DFT results

Q: What does DFT-r2SCAN give for SrNi2Ga2 [I4/mmm]?
A: The average volume per atom is 18.2 Å3/atom.

Task: estimate the PET-MAD-S 1.6+D3(BJ) (machine-learned potential) result for Bi2Si3O9 [P63/m] (at 4 GPa).
Answer: average volume per atom 12.8 Å3/atom

Task: estimate the DFT-r2SCAN result for Ti6In2N [P-3m1] (under an applied pressure of 4.5 GPa).
Answer: average volume per atom 15.7 Å3/atom

Task: estimate the MACE-MPA-0 (machine-learned potential) result for Ba2Au5Sb2As [P-4m2].
Answer: average volume per atom 27.2 Å3/atom

Task: estimate the EAM (force field) result for NiAgCu6 [P2/m] (under an applied pressure of 7.5 GPa).
Answer: average volume per atom 11.9 Å3/atom

Q: What does DFT-r2SCAN give for Li2InGaSe2Te2 [P1]?
A: The average volume per atom is 28.0 Å3/atom.

Q: What does DFT-PBEsol give for LaAgOSe [P4/nmm]?
A: The average volume per atom is 19.1 Å3/atom.

Task: estimate the HSE06+D3 result for In7GaTe3Se5 [P3m1] (at 4.5 GPa).
Answer: average volume per atom 27.8 Å3/atom

Task: estimate the DFT-r2SCAN result for SrCoCdGa2 [P4/mmm].
Answer: average volume per atom 21.2 Å3/atom

Task: estimate the r²SCAN+rVV10 result for URuB4 [Cmmm] (uniaxial strain ∥ [001]: +2%).
Answer: average volume per atom 10.1 Å3/atom

Task: estimate the DFT-PBEsol result for TaCd [Cmme].
Answer: average volume per atom 18.7 Å3/atom

Q: What does PET-OMat-S (machine-learned potential) give for Ga6PAs5 [Cm] (-2% (010) biaxial strain)?
A: The average volume per atom is 22.6 Å3/atom.